DFT results

Q: What does HSE06 give for Hf4CP (I41md)?
A: The density of states within about 0.4 eV of the Fermi level is 0.365 states/eV per atom.

Task: estimate the PBEsol result for Ga8Si3GeO4 (C2) ((100) biaxial strain, ε = -1.5%).
Answer: density of states within about 0.4 eV of the Fermi level 0.100 states/eV per atom, energy relative to the unstrained cell 3.883 meV/atom and mean in-plane stress, positive in tension -2.435 GPa

Task: estimate the PBEsol result for Hf2Ti2Cd2AlGa (Pmm2) (on the lattice of Hf2Ti2In2AlGa).
Answer: density of states within about 0.4 eV of the Fermi level 0.870 states/eV per atom

Task: estimate the LDA result for TiMo2Si3C6 (P3m1).
Answer: density of states within about 0.4 eV of the Fermi level 0.326 states/eV per atom

Task: estimate the BEEF-vdW result for V3IrNi3Si5 (R3m).
Answer: density of states within about 0.4 eV of the Fermi level 0.588 states/eV per atom, spin polarisation near the Fermi level 0.63 % and largest spin moment on one atom 0.564 μB

Task: estimate the rMS-RPBEl result for Zr8In4Cd3Ga (I4/mmm) (under uniaxial strain of -1.5% in the [001] direction, other dimensions fixed).
Answer: density of states within about 0.4 eV of the Fermi level 0.705 states/eV per atom

Task: estimate the r2SCAN result for Zr2Ti2Ru3N7 (R3m).
Answer: density of states within about 0.4 eV of the Fermi level 0.284 states/eV per atom

Q: What does mBEEF give for gamma-germanium monotelluride (Pnma) (at a pressure of 4 GPa)?
A: The density of states within about 0.4 eV of the Fermi level is 0.160 states/eV per atom.

Task: estimate the r2SCAN result for BaCa3Pd6Cu2 (R3m).
Answer: density of states within about 0.4 eV of the Fermi level 0.371 states/eV per atom

Q: What does r2SCAN give for Ni2Au3CuSn6 (P-31m) (P-31m ordering, 33% unlike pairs)?
A: The density of states within about 0.4 eV of the Fermi level is 0.367 states/eV per atom and the energy relative to the P-31m order with 67% unlike pairs is 0.250 meV/atom.

Task: estimate the GFN1-xTB (tight binding) result for spinel MgTi2O4 (+1.2% uniaxial deformation along [111]).
Answer: density of states within about 0.4 eV of the Fermi level 1.110 states/eV per atom, energy relative to the unstrained cell 0.663 meV/atom and uniaxial stress, positive in tension 1.851 GPa

Task: estimate the rMS-RPBEl result for Ga4Al2N3AsP2 (R3) ((0001) biaxial strain, ε = +2.4%).
Answer: density of states within about 0.4 eV of the Fermi level 0.070 states/eV per atom

Task: estimate the rSCAN result for Zr8C4O (P-4m2).
Answer: density of states within about 0.4 eV of the Fermi level 0.484 states/eV per atom

Task: estimate the GAM result for W3FeS4 (P-1).
Answer: density of states within about 0.4 eV of the Fermi level 0.422 states/eV per atom, spin polarisation near the Fermi level -41.15 % and largest spin moment on one atom 3.197 μB

Q: What does r²SCAN+rVV10 give for Co2Pt2CuRu2 (Pm)?
A: The density of states within about 0.4 eV of the Fermi level is 1.004 states/eV per atom, the spin polarisation near the Fermi level is -10.12 % and the largest spin moment on one atom is 2.067 μB.

Task: estimate the WC result for Co5Ga (Cmmm) (NSP calculation).
Answer: density of states within about 0.4 eV of the Fermi level 1.867 states/eV per atom

Task: estimate the vdW-DF2 result for NbSn2PtS8 (P2/m).
Answer: density of states within about 0.4 eV of the Fermi level 0.294 states/eV per atom

Q: What does HSE06 give for InPd4BiSb2 (Cm) (Imm2 ordering)?
A: The density of states within about 0.4 eV of the Fermi level is 0.348 states/eV per atom.

Task: estimate the mBEEF result for Fe10InSn (C2/m).
Answer: density of states within about 0.4 eV of the Fermi level 0.679 states/eV per atom, spin polarisation near the Fermi level -47.45 % and largest spin moment on one atom 2.801 μB

Q: What does PBEsol give for Nb3Mo13 (Amm2) (biaxially strained by -2.4% in the (001) plane, cell otherwise fixed)?
A: The density of states within about 0.4 eV of the Fermi level is 0.545 states/eV per atom, the energy relative to the unstrained cell is 35.89 meV/atom and the mean in-plane stress, positive in tension is -16.10 GPa.

Q: What does r2SCAN give for Ga7N2As3Sb2 (R3m) (at a pressure of 0.5 GPa)?
A: The density of states within about 0.4 eV of the Fermi level is 0.121 states/eV per atom.

Task: estimate the N12 result for Nb2WReS8 (Pmm2).
Answer: density of states within about 0.4 eV of the Fermi level 0.485 states/eV per atom

Q: What does r²SCAN+SOC give for NbPdSi (Pnma) ((001) biaxial strain, ε = -1%)?
A: The density of states within about 0.4 eV of the Fermi level is 0.528 states/eV per atom.

Q: What does WC give for TaAg2Al2Ge (I4/mmm)?
A: The density of states within about 0.4 eV of the Fermi level is 0.376 states/eV per atom.